First-principles data

[r2SCAN meta-GGA] GaAlSeS (P3m1, no. 156), ultrathin sheet, 1 ML (remark: doubtful: it includes the strain energy of another functional's geometry): formation energy = -0.85 eV per atom
[r2SCAN meta-GGA] InAlTe3 (R3m) (remark: doubtful: it includes the strain energy of another functional's geometry): formation energy = -0.38 eV per atom
[r2SCAN+D4] La2ZnO4 (C2/m, no. 12): formation energy = -3.09 eV per atom
[DFT (PBEsol)] Ga4Al6P2Sb3As5 (C2, no. 5) (remark: doubtful: it relaxed to a cell whose proportions differ from the given one's by over 8%): formation energy = -0.29 eV per atom
[r2SCAN meta-GGA] RbKSe5 (Cm): formation energy = -0.69 eV per atom
[r2SCAN meta-GGA] Cd5Hg3Te8 (P-4): formation energy = -0.43 eV per atom
[revTPSS] CrSb3Se8 (R-3m) (remark: doubtful: it includes the strain energy of another functional's geometry): formation energy = -0.30 eV per atom
[r2SCAN+D3(BJ)] BiSbAs2Se2 (C2/m, no. 12): formation energy = -0.13 eV per atom
[rVV10] Cs4PtO4 (I4/m, no. 87) (remark: doubtful: it includes the strain energy of another functional's geometry): formation energy = -1.28 eV per atom
[DFT (PBEsol)] Mg3RuPd2In2Ge (Amm2, no. 38): formation energy = -0.41 eV per atom
[DFT-LDA] Nb2RhCo (P4/mmm, no. 123) (remark: doubtful: it includes the strain energy of another functional's geometry): formation energy = -0.26 eV per atom
[r2SCAN meta-GGA] Na2Nb2Se3S (P3m1, no. 156): formation energy = -1.25 eV per atom
[PET-OMat-S (machine-learned potential)] V5Ru3 (Cmmm): formation energy = -0.30 eV per atom
[MACE-MPA-0 (machine-learned potential)] MgCd2Se3 (C2): formation energy = -0.73 eV per atom
[HSE06 hybrid DFT] Ti2Ru4PtAl3 (R3m) (remark: doubtful: it includes the strain energy of another functional's geometry): formation energy = -1.10 eV per atom
[PET-OMat-S (machine-learned potential)] manganese aluminum (I4_1/amd, no. 141): formation energy = -0.24 eV per atom [measured: MnAl (phase not stated): formation enthalpy -43.4 kJ/mol]
[r2SCAN+SOC] RhAg7 (Fm-3m, no. 225): formation energy = 0.08 eV per atom
[PET-MAD-S 1.6 (machine-learned potential)] Mg3Ir2CuIn3 (P-62m): formation energy = -0.26 eV per atom
[rMS-RPBEl] Ti12Al6CN5 (P-31m): formation energy = -1.07 eV per atom
[HSE06 hybrid DFT] ZrNi5B2 (Immm, no. 71) (remark: doubtful: it includes the strain energy of another functional's geometry): formation energy = -0.39 eV per atom
[HSE06 hybrid DFT] strontium hafnate (Ima2, no. 46): formation energy = -3.37 eV per atom [measured: SrHfO3 (monoclinic): formation enthalpy -1827 kJ/mol]
[PET-OMat-S (machine-learned potential)] V12Ge3As (Fm-3, no. 202): formation energy = -0.36 eV per atom
[optB88-vdW] NbRu3Ge2 (P4/mmm, no. 123) (remark: doubtful: it includes the strain energy of another functional's geometry): formation energy = -0.10 eV per atom
[MACE-MPA-0 (machine-learned potential)] In6Sn7 (R-3m, no. 166): formation energy = 0.06 eV per atom
[HSE06+D3(BJ)] V2CS2 (P-3m1, no. 164) (remark: doubtful: it includes the strain energy of another functional's geometry): formation energy = -0.91 eV per atom
[PET-OMat-S (machine-learned potential)] NbNi3 (R-3m): formation energy = -0.23 eV per atom [measured: NbNi3 (δ): formation enthalpy -130 kJ/mol]
[HSE06 hybrid DFT] RaCoO6At (P312, no. 149): formation energy = -1.15 eV per atom
[optPBE-vdW] BaSrMg4Ti4O14 (Cm) (remark: doubtful: it includes the strain energy of another functional's geometry): formation energy = -3.15 eV per atom
[PBEsol+D3] gallium monoxide (Immm, no. 71) (remark: doubtful: it includes the strain energy of another functional's geometry): formation energy = -1.61 eV per atom
[r2SCAN meta-GGA] NiCu3Al (R3m, no. 160) (remark: doubtful: it includes the strain energy of another functional's geometry): formation energy = 0.00 eV per atom
[DFT (PBEsol)] CaFeNiSi2 (I-4m2, no. 119): formation energy = -0.62 eV per atom
[DFT (PBEsol)] Rh5Ge3 (Pbam, no. 55): formation energy = -0.50 eV per atom